Ca2AuInO4 (P4/mmm, No. 123) by PW91 => density of states within about 0.2 eV of the Fermi level 0.152 states/eV per atom